Computed values

Within HSE06 hybrid DFT, a pair made of Si on the C site and the O interstitial in 4H-SiC (quasi-cubic C site, spin moment 1 μB in charge state +3 and 0 μB in charge state +2) (remark: one charge is never the lowest (negative U); such values missed their lab check) is found to have an emission FWHM at 0 K for electron capture in charge state +3 of 0.42 eV.

Within HSE06 hybrid DFT, a pair made of a C atom occupying an O lattice site and an O-site vacancy in β-Ga$_{2}$O$_{3}$ (O sites: CN = 3 to Ga, d$_{avg}$ = 1.91 Å, and CN = 4 to Ga, d$_{avg}$ = 2.01 Å, M = 0 μB (q = +2), 1 μB (q = +1), metastable at q = +2) (remark: one charge is never the lowest (negative U); the host also self-traps holes; such values missed their lab check) is found to have an emission FWHM at 0 K for hole capture in charge state +1 of 0.51 eV.

A pair made of a Sc atom occupying a Hf lattice site and an O-site vacancy in ordered Hf$_{0.5}$Zr$_{0.5}$O$_{2}$ (Pc) (O site, CN = 2 Hf + 2 Zr, ⟨d⟩ = 2.19 Å, M = 0 μB (q = -1) and 1 μB (q = -2)) was studied in r2SCAN meta-GGA (remark: the pair isn't bound at some charges; the host also self-traps holes; such values missed their lab check), where its emission FWHM at 0 K for hole capture in charge state -2 equals 0.47 eV.

Within DD-r2SCAN, a vanadium atom occupying an Al lattice site in alpha-Al$_{2}$O$_{3}$ (total magnetic moment 0 μB for q = +2 and 1 μB for q = +1) (remark: such values missed their lab check) is found to have an emission FWHM at 0 K for electron capture in charge state +2 of 0.81 eV.

Within HSE06 hybrid DFT, Fe on Al's site in wurtzite AlN (P63mc) (net spin 5 μB at charge 0 and 4 μB at charge -1) (remark: such values missed their lab check) is found to have an emission FWHM at 0 K for electron capture in charge state 0 of 0.58 eV and an emission FWHM at 0 K for hole capture in charge state -1 of 0.59 eV.

A pair made of substitutional Ga and the Cr interstitial in Si (total magnetic moment 4 μB for q = +1 and 5 μB for q = 0) was studied in DD-r2SCAN (remark: such values missed their lab check), where its emission FWHM at 0 K for electron capture in charge state +1 equals 0.09 eV.

Within HISS, an Ir atom occupying a Zr lattice site in monoclinic ZrO$_{2}$ (total magnetic moment 2 μB for q = +1 and 1 μB for q = 0) (remark: the spin is unsure; the host also self-traps holes; such values missed their lab check) is found to have an emission FWHM at 0 K for hole capture in charge state 0 of 0.53 eV.

Within HSE06 hybrid DFT, a Sb atom occupying an Y lattice site in cubic Y$_{2}$O$_{3}$ (yttrium site having 6 oxygen neighbours, mean distance 2.28 Å, excess of spin-up over spin-down worth 0 μB at charge 0 and 1 μB at charge -1, charge 0 relaxed to a metastable form) (remark: one charge is never the lowest (negative U); one vibration describes it poorly; the host also self-traps holes; such values missed their lab check) is found to have an emission FWHM at 0 K for hole capture in charge state -1 of 0.47 eV.